Simulation summary

Task: estimate the binary-encounter-Bethe (BEB) theory on G0W0 levels//ωB97X-D3(BJ) result for gaseous Mo(EtCp)(CO)(NO) (name: carbonyl(ethylcyclopentadienyl)(nitrosyl)molybdenum) (remark: not checked against measurements).
Answer: total electron-impact ionization cross section Q_ion(8 eV) 0.222 Å², total electron-impact ionization cross section Q_ion(10 eV) 1.41 Å², total electron-impact ionization cross section Q_ion(12 eV) 2.98 Å², total electron-impact ionization cross section Q_ion(15 eV) 5.86 Å², total electron-impact ionization cross section Q_ion(20 eV) 12.1 Å² and total electron-impact ionization cross section Q_ion(30 eV) 21.2 Å²

Task: estimate the binary-encounter-Bethe (BEB) theory on G0W0 levels//ωB97X-D3(BJ) result for gaseous W(CO)4(py) (name: tetracarbonyl(pyridine)tungsten) (remark: not checked against measurements).
Answer: total electron-impact ionization cross section Q_ion(8 eV) 0.557 Å², total electron-impact ionization cross section Q_ion(10 eV) 1.97 Å², total electron-impact ionization cross section Q_ion(12 eV) 3.33 Å², total electron-impact ionization cross section Q_ion(15 eV) 5.96 Å², total electron-impact ionization cross section Q_ion(20 eV) 12.3 Å² and total electron-impact ionization cross section Q_ion(30 eV) 21.9 Å²

Task: estimate the binary-encounter-Bethe (BEB) theory on G0W0 levels//ωB97X-D3(BJ) result for gaseous Mo(PF3)2 (name: bis(trifluorophosphine)molybdenum) (remark: not checked against measurements; a ground state's spin is unsure).
Answer: total electron-impact ionization cross section Q_ion(8 eV) 0.0933 Å², total electron-impact ionization cross section Q_ion(10 eV) 1.06 Å², total electron-impact ionization cross section Q_ion(12 eV) 2.09 Å², total electron-impact ionization cross section Q_ion(15 eV) 3.59 Å², total electron-impact ionization cross section Q_ion(20 eV) 6.72 Å² and total electron-impact ionization cross section Q_ion(30 eV) 12.1 Å²

Task: estimate the binary-encounter-Bethe (BEB) theory on G0W0 levels//ωB97X-D3(BJ) result for gaseous HfCpF2 (name: (cyclopentadienyl)difluorohafnium) (remark: not checked against measurements).
Answer: total electron-impact ionization cross section Q_ion(8 eV) 0.246 Å², total electron-impact ionization cross section Q_ion(10 eV) 0.680 Å², total electron-impact ionization cross section Q_ion(12 eV) 1.55 Å², total electron-impact ionization cross section Q_ion(15 eV) 2.97 Å², total electron-impact ionization cross section Q_ion(20 eV) 6.57 Å² and total electron-impact ionization cross section Q_ion(30 eV) 11.9 Å²